First-principles data

monoclinic ZrO2, calcium–vacancy defect pair (Ca_Zr–V_O), q = +1, S = 1/2, 3-fold coordinated O site with a mean Zr–O distance of 2.09 Å, approximate C1 symmetry by r2SCAN on HSE06 geometries (remark: this charge is never the stable one) => total calcium spin population 0.00 electrons, total oxygen spin population 1.04 electrons, total zirconium spin population -0.04 electrons
m-HfO2, calcium–nitrogen defect pair (Ca_Hf–N_O), q = -2, S = 1/2, 4-fold coordinated O site with a mean Hf–O distance of 2.20 Å, approximate C1 symmetry by HSE06 => total calcium spin population 0.03 electrons, total hafnium spin population -0.01 electrons, total nitrogen spin population 0.83 electrons, total oxygen spin population 0.15 electrons